DFT results

## Si(100)-(2×1), with one NH2 and one H on each dimer, and every NH2 on the same side of the row versus methylated amorphous SiO2 (a model of SiOCH), with 2.8 Si-CH3 and 1.4 OH per nm², initial uptake of tricarbonyl(2,3-dimethylbutadiene)ruthenium with no inhibitor, precursor at 10 Pa
transition-state theory on ωB97M-V//r2SCAN+rVV10 (no better than guessing on published processes) results
remark: r2SCAN+rVV10 missed its lab check on sticking probabilities; first steps on ideal surfaces, not a film's selectivity; one patch of a glass that a learned potential made; the slab may have a lower form; this approach missed its lab check on selectivity; uptake on SiOCH may be too low
log10 of the nitrided-Si/SiOCH uptake rate ratio at 150 °C: -4.0